Ba$_2$Cu(BO$_3$)$_2$ in C2/m
functional: r2SCAN and HSE06
electronic permittivity: 3.22
ionic permittivity: 5.80
refractive index: 1.79
birefringence: 0.136
reflectance below the gap: 0.081
electronic polarisability: 15.2 Å³ per formula unit

Cr5(PO4)4 in P-1
functional: r2SCAN+U and HSE06
electronic permittivity: 3.11
ionic permittivity: 4.29
refractive index: 1.76
birefringence: 0.048
reflectance below the gap: 0.076
electronic polarisability: 29.5 Å³ per formula unit

C$_2$H$_7$N$_4$NaO$_2$ in Pnma
functional: HSE06 hybrid DFT
electronic permittivity: 2.38
refractive index: 1.54
birefringence: 0.140
reflectance below the gap: 0.046
electronic polarisability: 10.4 Å³ per formula unit

CuSCN (copper(I) thiocyanate) in P6$_3$mc
functional: r2SCAN meta-GGA
electronic permittivity: 4.59
ionic permittivity: 0.71
refractive index: 2.14
birefringence: 0.563
reflectance below the gap: 0.132
electronic polarisability: 8.82 Å³ per formula unit

Sr$_5$Ca$_3$Te$_8$ in R-3m
functional: r2SCAN and r2SCAN+rVV10
electronic permittivity: 5.58
ionic permittivity: 5.11
refractive index: 2.36
birefringence: 0.001
reflectance below the gap: 0.164
electronic polarisability: 81.0 Å³ per formula unit

CaGeSe$_2$ in Pm
functional: HSE06 hybrid DFT
electronic permittivity: 10.1
refractive index: 3.17
birefringence: 0.553
reflectance below the gap: 0.271
electronic polarisability: 18.0 Å³ per formula unit

Cs2Zn3S4 in Ibam
functional: r2SCAN and r2SCAN+rVV10
electronic permittivity: 4.40
ionic permittivity: 4.23
refractive index: 2.10
birefringence: 0.137
reflectance below the gap: 0.126
electronic polarisability: 28.6 Å³ per formula unit

K3BiO3 in I-43m
functional: r2SCAN meta-GGA
electronic permittivity: 2.99
ionic permittivity: 3.67
refractive index: 1.73
birefringence: 0.000
reflectance below the gap: 0.071
electronic polarisability: 14.5 Å³ per formula unit

Cs$_2$LiAl$_3$F$_{12}$ in R-3m
functional: HSE06 hybrid DFT
electronic permittivity: 2.04
refractive index: 1.43
birefringence: 0.004
reflectance below the gap: 0.031
electronic polarisability: 15.1 Å³ per formula unit

MgCdSi$_2$P$_4$ in I-4
functional: r2SCAN meta-GGA
electronic permittivity: 8.65
ionic permittivity: 2.39
refractive index: 2.94
birefringence: 0.012
reflectance below the gap: 0.243
electronic polarisability: 28.9 Å³ per formula unit

OsOCl2 in Immm
functional: r2SCAN+rVV10 and HSE06
electronic permittivity: 13.1
ionic permittivity: 4.68
refractive index: 3.61
birefringence: 3.498
reflectance below the gap: 0.321
electronic polarisability: 13.9 Å³ per formula unit

TiIrZnAl in F-43m
functional: r2SCAN meta-GGA
electronic permittivity: 24.6
ionic permittivity: 27.2
refractive index: 4.96
birefringence: 0.000
reflectance below the gap: 0.441
electronic polarisability: 12.1 Å³ per formula unit

CsMnCl3 in R-3m
functional: HSE06 hybrid DFT
electronic permittivity: 2.96
refractive index: 1.72
birefringence: 0.033
reflectance below the gap: 0.070
electronic polarisability: 13.0 Å³ per formula unit
experiment: refractive index = 1.692 (I, at 643.3 nm, in the basal plane)

rutile (titanium dioxide)
functional: r2SCAN meta-GGA
electronic permittivity: 7.00
refractive index: 2.64
birefringence: 0.230
reflectance below the gap: 0.204
electronic polarisability: 4.97 Å³ per formula unit
highest polar longitudinal frequency: 793 cm-1
experiment: electronic permittivity = 7 (rutile), refractive index = 2.76 (rutile, powder, pigment), size of the birefringence = 0.287 (rutile, visible)

AgCuGaF$_6$ in C2/c
functional: HSE06 hybrid DFT
electronic permittivity: 2.28
refractive index: 1.51
birefringence: 0.055
reflectance below the gap: 0.041
electronic polarisability: 8.75 Å³ per formula unit

HgBeO$_2$ in I-42d
functional: HSE06 hybrid DFT
electronic permittivity: 5.19
refractive index: 2.28
birefringence: 0.083
reflectance below the gap: 0.152
electronic polarisability: 6.01 Å³ per formula unit